Simulation summary

Calculations on the AlGaAs₂(100) [zincblende (110)]/SiGe(110) heterointerface with r2SCAN+rVV10 (remark: not checked against measurements) yield a valence offset (film less substrate) of -0.64 eV and a conduction offset (film less substrate) of 0.05 eV.
Calculations on the Ga₂AsP(100) [zincblende (110)]/MgAl₂O₄(110) heterointerface with r2SCAN+rVV10 with HSE06 band edges yield a valence offset (film less substrate) of 3.86 eV and a conduction offset (film less substrate) of -1.65 eV.
With r2SCAN+rVV10 with HSE06 band edges, we obtain for the Ca₂ZnN₂(001)/SiO₂(001) (P4₁2₁2) heterointerface a valence offset (film less substrate) of 3.85 eV and a conduction offset (film less substrate) of -2.11 eV.
Calculations on I4/mmm Ba2ZrO4(001) on P-4m2 AlInP2(100) [zincblende (110)] with r2SCAN+rVV10 with HSE06 band edges yield a valence offset (film less substrate) of -1.29 eV and a conduction offset (film less substrate) of 1.13 eV.
Calculations on the CaCl₂(100)/Ca₄As₂O(001) heterointerface with r2SCAN+rVV10 with HSE06 band edges yield a valence offset (film less substrate) of -4.21 eV and a conduction offset (film less substrate) of 0.97 eV.
Calculations on the BaSnF₆(11-20)/Bi₂Se₃(0001) heterointerface with r2SCAN+rVV10 with HSE06 band edges yield a valence offset (film less substrate) of -5.35 eV.
With r2SCAN+rVV10 with HSE06 band edges, we obtain for the BaO₂(001)/rhombohedral Ga₂O₃(10-11) heterointerface a valence offset (film less substrate) of 2.01 eV and a conduction offset (film less substrate) of 1.23 eV.
With HSE06, we obtain for the cubic CuI(110)/ZnTe(110) heterointerface (remark: not checked against measurements) a valence offset (film less substrate) of 0.01 eV and a conduction offset (film less substrate) of 0.52 eV.
Calculations on P-3m1 Er2O2Se(01-11) on P21/m ZrS3(001) with r2SCAN+rVV10 with HSE06 band edges (remark: 4f levels left out) yield a valence offset (film less substrate) of 1.38 eV and a conduction offset (film less substrate) of 2.39 eV.
With r2SCAN+rVV10 with HSE06 band edges, we obtain for the AsS₂(100)/AlF₃(0001) heterointerface a valence offset (film less substrate) of 6.06 eV and a conduction offset (film less substrate) of -2.63 eV.
Calculations on the cubic ZrO₂(110)/MoO₃(100) heterointerface with r2SCAN+rVV10 with HSE06 band edges yield a valence offset (film less substrate) of 2.16 eV and a conduction offset (film less substrate) of 3.95 eV.
Calculations on I-42d AgGaSe2(101) on I-42d CdSiAs2(101), fit 2 with r2SCAN+rVV10 with dielectric-dependent hybrid r2SCAN band edges (remark: this method missed its lab check) yield a valence offset (film less substrate) of -0.89 eV and a conduction offset (film less substrate) of -0.83 eV.
With r2SCAN+rVV10 with HSE06 band edges, we obtain for the Pb₂ZrTiO₆(110) [perovskite (100)]/KF(100) heterointerface a valence offset (film less substrate) of 4.73 eV.
Calculations on the NiWO₄(120)/PbO(100) heterointerface with r2SCAN+rVV10 with HSE06 band edges yield a valence offset (film less substrate) of -1.86 eV and a conduction offset (film less substrate) of -0.87 eV.
With r2SCAN+rVV10 with HSE06 band edges, we obtain for the hexagonal CuAlO₂(10-10)/Cu₂ZnSnS₄(100) heterointerface a valence offset (film less substrate) of -0.22 eV and a conduction offset (film less substrate) of 1.96 eV.
With r2SCAN+rVV10 with HSE06 band edges, we obtain for the hexagonal BN(0001)/BaZnO₂(10-10) heterointerface a valence offset (film less substrate) of 0.38 eV and a conduction offset (film less substrate) of 1.91 eV.
Calculations on the YAlO₃(100)/GdAlO₃(100) heterointerface with r2SCAN+rVV10 with HSE06 band edges (remark: 4f levels left out) yield a valence offset (film less substrate) of -0.26 eV and a conduction offset (film less substrate) of 0.26 eV.
Calculations on the SrZn₂As₂(0001)/MnTe(0001) heterointerface with r2SCAN+rVV10 with HSE06 band edges yield a valence offset (film less substrate) of 0.72 eV and a conduction offset (film less substrate) of 0.75 eV.
Calculations on the TeO₂(110)/Tm₂O₂S(0001) heterointerface with r2SCAN+rVV10 with HSE06 band edges (remark: 4f levels left out) yield a valence offset (film less substrate) of -0.70 eV and a conduction offset (film less substrate) of -0.71 eV.
With r2SCAN+rVV10, we obtain for the AgGaSe₂(110)/CdGeAs₂(110) heterointerface (remark: not checked against measurements) a valence offset (film less substrate) of -0.47 eV and a conduction offset (film less substrate) of 0.23 eV.
Calculations on the InSe(0001) (P-6m2)/tetragonal BaTiO₃(100) heterointerface with r2SCAN+rVV10 with HSE06 band edges yield a valence offset (film less substrate) of 1.59 eV and a conduction offset (film less substrate) of -0.59 eV.
Calculations on Cmcm Sr3Sn2O7(100) on P4mm PbTiO3(100) with r2SCAN+rVV10 with HSE06 band edges yield a valence offset (film less substrate) of -1.28 eV and a conduction offset (film less substrate) of -0.01 eV.
Calculations on the InP(110)/InGaP₂(112) [zincblende (110)] heterointerface, lattice match 2 with r2SCAN+rVV10 with dielectric-dependent hybrid r2SCAN band edges (remark: not checked against measurements) yield a valence offset (film less substrate) of 0.02 eV and a conduction offset (film less substrate) of -0.34 eV.
Calculations on the Ga₂AsP(112) [zincblende (110)]/WS₂(0001) heterointerface with r2SCAN+rVV10 with HSE06 band edges yield a valence offset (film less substrate) of 0.04 eV and a conduction offset (film less substrate) of 0.30 eV.
Calculations on the SnS(100)/SnO₂(110) heterointerface with HSE06 (remark: this method missed its lab check) yield a valence offset (film less substrate) of 2.64 eV and a conduction offset (film less substrate) of 1.00 eV.
Calculations on the Ba₂OTe(001)/ScAlO₃(100) heterointerface with r2SCAN+rVV10 with HSE06 band edges yield a valence offset (film less substrate) of 2.97 eV and a conduction offset (film less substrate) of -1.15 eV.
Calculations on Pmn21 Ag3PS4(100) on F-43m ThNiSn(100) with r2SCAN+rVV10 with HSE06 band edges yield a valence offset (film less substrate) of -1.06 eV and a conduction offset (film less substrate) of 1.01 eV.
With r2SCAN+rVV10 with HSE06 band edges, we obtain for the Lu₂Si₂O₇(010)/CdTe(110) heterointerface a valence offset (film less substrate) of -2.97 eV and a conduction offset (film less substrate) of 2.46 eV.
With r2SCAN+rVV10 with HSE06 band edges, we obtain for Pbam PbZrO3(100) on P41212 SiO2(100) a valence offset (film less substrate) of 3.68 eV and a conduction offset (film less substrate) of -0.34 eV.
Calculations on the CuGaTe₂(110)/InGaAs₂(100) [zincblende (110)] heterointerface with HSE06 (remark: not checked against measurements) yield a valence offset (film less substrate) of 0.22 eV and a conduction offset (film less substrate) of 0.84 eV.
Calculations on the BiInO₃(100)/orthorhombic perovskite BaTiO₃(010) heterointerface with r2SCAN+rVV10 with HSE06 band edges yield a valence offset (film less substrate) of 0.33 eV.
Calculations on P-3m1 Ho2O2Se(0001) on F-43m AlAs(110) with r2SCAN+rVV10 with HSE06 band edges (remark: 4f levels left out) yield a valence offset (film less substrate) of -0.68 eV and a conduction offset (film less substrate) of 0.30 eV.